- Ag1 As2 Ca1 (P4/nmm): HSE06 (remark: doubtful: it relaxed to a cell whose proportions differ from the given one's by over 8%) softest optical mode frequency at q = 0 (negative if unstable) -342.1 cm^-1
- O1 S1 Y1 (Cm), Cm order with 82% unlike pairs: HISS computed E_gap 4.30 eV